DFT results

chalcopyrite silver indium ditelluride, rhenium at the silver position, 1 in 10
functional: optB88-vdW
remark: doubtful: it includes the strain energy of another functional's geometry
energy of substitution: 3.4 eV

Sn3Si4Ge7 (space group #44), lead at the silicon position (site 4 of 4), 1 in 8
functional: PET-OMat-S (machine-learned potential)
energy of substitution: 0.5 eV

La5Si3O (space group Fmmm), Sb substituting for Si (9-fold site), 1 in 12
functional: SevenNet-0 (machine-learned potential)
energy of substitution: -0.8 eV

LaInOSe2 (space group Aem2), Y substituting for La, 1 in 8
functional: DFT-PBEsol
energy of substitution: 0.2 eV